DFT results

methylated amorphous SiO2 (a model of SiOCH), with 2.8 Si-CH3 and 1.4 OH per nm², carrying the product of O-H* + Ru(C6H6)(chd) → O-Ru(C6H6)(chd·H)*, reaction Ru(C6H6)(chd·H)* + H2 → RuH(C6H6)* + chd·H2, cell footprint 1.45 nm², gas pressure set to 10 Pa
functional: transition-state theory on optB88-vdW//r²SCAN+rVV10
remark: not checked against measurements; a lower path may exist; an unconfirmed saddle; one patch of a glass that a learned potential made; the saddle may be that of another motion; the slab may have a lower form; with estimated vibrations
log10 of the rate constant from the adsorbed state in s⁻¹ at 250 °C: -1.6